Simulation summary

[r²SCAN] fluorinated bixbyite In2O3(111), 3.4 bridge-bonded F per nm², recoil ejection of F from the surface, outward normal impulse on an outermost fluorine atom bound to the surface via 2 indium neighbors, 1.78 nm² simulation cell at 0 K: mean F–In anchoring bond length, pre-kick = 2.25 Å, pre-recoil Bader charge QB of the F that receives the kick = -0.78 e, mean Bader charge ⟨q_In⟩ of its bonding partners before the recoil = 1.98 e